DFT results

- LaCuO3 (space group No. 167), W_La, 1 out of 8: r2SCAN meta-GGA N(E) within ~0.4 eV of EF 0.270 states/eV per atom
- La4Zn2O (001) surface (space group No. 139), film 14.6 angstroms in thickness: GAM (remark: doubtful: it includes the strain energy of another functional's geometry) surface energy per unit area 0.4 J m-2
- Ti2NbCo6Pt3 (space group No. 6), Ni_Pt (next to 8 Co, 2 Nb and 2 Ti), 1 out of 6: HSE06 hybrid DFT (remark: doubtful: it includes the strain energy of another functional's geometry) energy of substitution -6.2 eV
- Pb2CdSeTe2 (space group No. 164): r²SCAN-L computed widest band gap in the vicinity of the Fermi level 0.465 eV, computed gap between the highest occupied and lowest unoccupied levels 0.465 eV
- TaCrP (space group No. 189): DFT (PBEsol) formation energy -0.8 eV per atom
- anatase TiO2 (space group I41/amd), Au substituting for Ti, 1 in 10: HSE06 hybrid DFT computed gap between the highest occupied and lowest unoccupied levels 1.738 eV, total spin moment ms of the cell 1 Bohr magnetons, maximum local spin moment 0.425 Bohr magnetons
- Ca6Mg5Al (space group Immm), (001) surface, 8.2 Å film: HSE06 hybrid DFT N(E) within ~0.2 eV of EF 0.650 states/eV per atom
- Mg3Zr2 (space group No. 166), Cd_Mg (next to 9 Mg and 3 Zr), Cd doping level: 3.7%: HSE06 hybrid DFT N(E) within ~0.4 eV of EF 0.525 states/eV per atom
- ZnPSeS2 (space group No. 12): PET-OMAD-S+D3(BJ) (machine-learned potential) lowest zone-center optical phonon frequency (negative if imaginary) 43.77 1/cm
- Ta5W4Cu (space group P4/mmm), (101) surface, 12.6 Å film: DFT (PBEsol) work function φ 4.0 eV
- ordered Ba0.5Sr0.5Cl2 (11-20) surface (space group No. 166), film 10.0 angstroms in thickness: rMS-RPBEl conduction band minimum below the vacuum level 0.9 eV
- SnSeTe (space group C2/m), (110) surface, 3.8 Å film: HSE06 hybrid DFT computed min. direct gap 2.115 eV
- IrCuAl2 (space group Fm-3m): HSE06 hybrid DFT N(E) within ~0.4 eV of EF 0.317 states/eV per atom
- ordered In0.4Al0.6P (11-20) surface (space group No. 160), film 8.0 angstroms in thickness: r2SCAN meta-GGA conduction band minimum below the vacuum level 4.1 eV
- TiMnFe4 (space group F-43m), neutral Ti vacancy, 24-atom cell: r2SCAN meta-GGA (remark: doubtful) N(E) within ~0.4 eV of EF 0.712 states/eV per atom, spin polarization near the Fermi level -33.55 %, total spin moment ms of the cell 51.25 Bohr magnetons, maximum local spin moment 3.795 Bohr magnetons
- ZrPd2Sb (10-10) surface (space group No. 194), film 7.7 angstroms in thickness: BEEF-vdW N(E) within ~0.2 eV of EF 0.515 states/eV per atom